crystal	symmetry	case	functional	remark	result
zirconium molybdenum oxide ZrMoO4	I4_1/amd	-	GGA-PBEsol	-	volume 10.3 A^3/atom
Al-Co-Ni-Ag compound AlCoNiAg	Pmmm	-	TM	-	net magnetic moment μ 0.25 μB per atom
zirconium indium antimonide ZrInSb2	Amm2	Y dopant on a Zr site, 1 in 6	GGA-PBEsol	-	substitution energy E_sub -0.69 eV
Cs5AuAs2	R-3m	(11-20) surface, 15.3 Å film	GGA-PBEsol	-	surface energy per unit area 0.27 J/m2
Cr-Ir compound CrIr3	Pm-3m	Ge dopant on a Cr site, 1 in 8	r2SCAN meta-GGA	-	a-axis lattice constant 3.811 Å; average distance from the impurity site to the 12 nearest atoms 2.731 Å; ΔV/V (per-atom volumes) 0.375 %
MgHg3SeTe3(11-20)	R3m	11.3 Å film	HSE06 hybrid DFT	-	electron affinity (EA) 4.29 eV
TlO3Cl(11-20)	R3m	11.9 Å film	HSE06 hybrid DFT	-	surface energy per unit area 0.08 J/m2
ScZr9In2	P4/mmm	neutral Zr-on-In antisite, 24-atom cell	AM05	-	electronic DOS in a window of about ±0.4 eV centered on the Fermi energy 1.279 states/eV per atom
Ti2PS2	R-3m	sheet, 2 layers	r²SCAN+D3(BJ)	-	calculated band gap 0.00 eV
Pd-Zn compound PdZn5	P-62m	neutral Zn vacancy (next to 2 Pd and 10 Zn), 36-atom cell	r2SCAN meta-GGA	-	electronic DOS in a window of about ±0.4 eV centered on the Fermi energy 0.263 states/eV per atom
EuAgSeF(101)	P4/nmm	11.1 Å film	HSE06 hybrid DFT	-	IP 4.77 eV
LaIrRhSb2	P4/nmm	(100) surface, 4.6 Å film	vdW-DF-cx	-	work function 3.55 eV
titanium nitride Ti6N	P-31m	neutral Ti vacancy, 28-atom cell, N-rich	PET-OMAD-S (machine-learned potential)	-	ΔEf 2.04 eV
hexagonal NbB2	-	neutral B vacancy, 24-atom cell, Nb-rich	PET-MAD-S 1.6 (machine-learned potential)	-	ΔEf -0.65 eV
MnFe3	I4/mmm	(100) surface, 6.9 Å film	GGA-PBEsol	doubtful	electronic DOS in a window of about ±0.2 eV centered on the Fermi energy 1.425 states/eV per atom; near-EF spin polarization -11.76 %; largest single-site spin moment (m_max) 3.122 μ_B
Hf3Zr2S6Te4	P1	neutral S vacancy (site 4 of 6), 30-atom cell, from the pure elements	BEEF-vdW	doubtful: it includes the strain energy of another functional's geometry	ΔEf 3.53 eV
scandium niobium boride ScNb2B6	P6/mmm	(10-10) face, 18.6 Å film	r²SCAN+D3(BJ)	-	surface energy per unit area 4.10 J/m2
magnesium cadmium zinc selenide Mg3Cd2ZnSe6	P3m1	neutral Cd vacancy (site 2 of 2), 48-atom cell, from the pure elements	mBEEF	doubtful: it includes the strain energy of another functional's geometry	ΔEf 3.72 eV
rutile-type RuO2(100)	-	8.9 Å film	r2SCAN meta-GGA	-	electronic DOS in a window of about ±0.2 eV centered on the Fermi energy 0.499 states/eV per atom
MgAu2Sn	Fm-3m	(110) surface, 9.5 Å film	r²SCAN+SOC	-	work function 4.37 eV
calcium lanthanum phosphide CaLa2P	-	film, in (11-20) orientation,, about 8 Å thick (on the ordered crystal's own axes), with Ba for the outermost Ca	r2SCAN meta-GGA	-	calculated band gap 0.00 eV
V8Ga4BC3	R3m	-	DFT-LDA	-	electronic DOS in a window of about ±0.4 eV centered on the Fermi energy 0.532 states/eV per atom
scandium indium oxide ScInO3	R3	neutral In vacancy (site 2 of 2), 40-atom cell	rMS-RPBEl	-	calculated largest energy gap near the Fermi level 2.597 eV; calculated gap between the highest occupied and lowest unoccupied levels 0.724 eV
scandium indium nitride Sc3InN4	Pmmn	Sn dopant on a Sc site (site 2 of 3), 1 in 12	PET-OMat-S (machine-learned potential)	-	substitution energy E_sub 4.84 eV